Simulation summary

Calculations on a (100)-oriented BaSb2Te4 surface (space group I-42d, No. 122) with r2SCAN (remark: may be polar) yield an E_surf of 0.3 J/m^2.

Calculations on Fe7Co3Al10 (space group P2/m, No. 10) with PBEsol yield a V/N of 11 Å3/atom.

Calculations on CoSbO4 (space group P2/c) with r²SCAN+U yield a ρ_calc of 5.56 g/cm^3 and an energy relative to competing phases of 144 meV per atom.

Calculations on Mg3ScN3 (space group P1, No. 1) with r2SCAN yield a magnetic moment per atom of 0.0 μ_B/atom.

With r²SCAN+rVV10, we obtain for CoGaSb2 (space group P1) a V/N of 21 Å3/atom.

Calculations on Zr2(PO2F2)2(PO3F)(PO4)F (space group P2_1/m, No. 11) with r²SCAN+rVV10 yield a V/N of 16 Å3/atom.

With r²SCAN+rVV10, we obtain for GeIr2O7 (space group P2/m) a V/N of 10 Å3/atom.

Calculations on a (001)-oriented Hg3As4O12Br2 surface (space group P-1, No. 2) with r²SCAN+rVV10 yield an E_surf of 0.1 J/m^2.